DFT-r2SCAN predicts that O replacing N (O_N) (site 1 of 7) in NbTi3Zr3N7 (Cm, No. 8) (1 in 21) has a density of states within about 0.4 eV of the Fermi energy of 0.383 states/eV per atom.

DFT-PBEsol predicts that a neutral vacant Ti site (Va_Ti) (site 1 of 3) in CoMn4Ti5 (P4/mmm, No. 123) (40-atom cell) has a density of states within about 0.4 eV of the Fermi energy of 0.964 states/eV per atom, an electron spin polarization in an energy window around EF of -29.51 %, a net spin magnetic moment per cell of 12.19 μ_B and a largest atomic spin magnetic moment of 1.548 μ_B.

DFT-HSE06 predicts that a neutral vacant Se site (Va_Se) (site 1 of 4) in NbMo2VSe8 (P-6m2, No. 187) (36-atom cell) has a density of states within about 0.4 eV of the Fermi energy of 0.266 states/eV per atom, an electron spin polarization in an energy window around EF of 7.86 %, a net spin magnetic moment per cell of 3.183 μ_B and a largest atomic spin magnetic moment of 1.376 μ_B.

DFT-r2SCAN predicts that Ge replacing C (Ge_C) in MnLa2MgC (P4/mmm, No. 123) (1 in 6) has a density of states within about 0.4 eV of the Fermi energy of 0.682 states/eV per atom, an electron spin polarization in an energy window around EF of 2.53 %, a net spin magnetic moment per cell of 13.48 μ_B and a largest atomic spin magnetic moment of 3.216 μ_B.

DFT (LDA) gives a neutral S-on-Se antisite (site 3 of 3) in Nb2SSe3 (P-6m2) (36-atom cell) a density of states within about 0.4 eV of the Fermi energy of 0.746 states/eV per atom.

DFT-PBEsol gives a neutral vacant Rh site (Va_Rh) in Rh2Mg2Si (P4/mbm, No. 127) (40-atom cell) a density of states within about 0.4 eV of the Fermi energy of 0.392 states/eV per atom.

SOGGA11 predicts that Zn replacing Cu (Zn_Cu) (site 1 of 3) in Cu3NiLa2Si4 (P-4m2, No. 115) (1 in 9) has a density of states within about 0.4 eV of the Fermi energy of 0.364 states/eV per atom.

r2SCAN+D3(BJ) predicts that a neutral Te antisite on the Sn site (Te_Sn) in SnHfSe2Te2 (P-3m1, No. 164) (24-atom cell) has a density of states within about 0.4 eV of the Fermi energy of 0.148 states/eV per atom.

DFT-HSE06 gives a neutral In vacancy (site 2 of 4) in In3Se2S2 (R3m) (28-atom cell) a density of states within about 0.4 eV of the Fermi energy of 0.130 states/eV per atom.

DFT-PBEsol gives Al replacing Cr (Al_Cr) in β-Cr2N (1 in 18) a density of states within about 0.4 eV of the Fermi energy of 0.990 states/eV per atom.

DFT-HSE06 predicts that Ru replacing Ge (Ru_Ge) in Cu2GeS3 (Cm, No. 8) (1 in 5) has a density of states within about 0.4 eV of the Fermi energy of 0.048 states/eV per atom.

DFT-r2SCAN gives In replacing Pd (In_Pd) in PdTe5 (P2/m, No. 10) (1 in 4) a density of states within about 0.4 eV of the Fermi energy of 0.425 states/eV per atom.

HSEsol predicts that Ga3Mg6Ba2 (P31m, No. 157) has a density of states within about 0.4 eV of the Fermi energy of 0.544 states/eV per atom.

DFT-HSE06 predicts that N replacing B (N_B) (9-fold site) in Pd5Ba2B4 (C2/m, No. 12) (1 in 12) has a density of states within about 0.4 eV of the Fermi energy of 0.169 states/eV per atom.

DFT-HSE06 gives Ca2Ag5Zn5 (Pmmm) a density of states within about 0.4 eV of the Fermi energy of 0.372 states/eV per atom.

rVV10 predicts that BiSb2GaTe6 (Cm, No. 8) (remark: doubtful: the average over energy may be far from the value at the Fermi level itself, and can even change the other way) has a density of states within about 0.4 eV of the Fermi energy of 0.350 states/eV per atom.

r2SCAN+rVV10 gives Ti3GaN2 (P63/mmc) a density of states within about 0.4 eV of the Fermi energy of 0.469 states/eV per atom.

DFT-HSE06 gives InBi (P2/m) a density of states within about 0.4 eV of the Fermi energy of 0.444 states/eV per atom.

optB88-vdW predicts that a neutral vacant Al site (Va_Al) (next to 2 Al, 4 B and 8 Ru) in Al3Ru4B2 (P4/mmm, No. 123) (36-atom cell) has a density of states within about 0.4 eV of the Fermi energy of 0.431 states/eV per atom.

SCAN+rVV10 predicts that SrMnP (P4/nmm) has a density of states within about 0.4 eV of the Fermi energy of 0.495 states/eV per atom, an electron spin polarization in an energy window around EF of -27.79 % and a largest atomic spin magnetic moment of 1.985 μ_B.

SG4 predicts that Sn2AgSb3 (Cc, No. 9) has a density of states within about 0.4 eV of the Fermi energy of 0.177 states/eV per atom.

DFT-r2SCAN gives ZnPdLa (Pnma, No. 62) a density of states within about 0.4 eV of the Fermi energy of 0.640 states/eV per atom.

DFT-r2SCAN gives Li replacing Ag (Li_Ag) in Cu3Ag2Pt (Pmmm, No. 47) (1 in 12) a density of states within about 0.4 eV of the Fermi energy of 0.326 states/eV per atom.

DFT-r2SCAN gives Cl replacing O (Cl_O) in Al2NiO4 (I4_1/amd, No. 141) (1 in 16) a density of states within about 0.4 eV of the Fermi energy of 0.048 states/eV per atom, an electron spin polarization in an energy window around EF of -99.69 %, a net spin magnetic moment per cell of 7 μ_B and a largest atomic spin magnetic moment of 1.677 μ_B.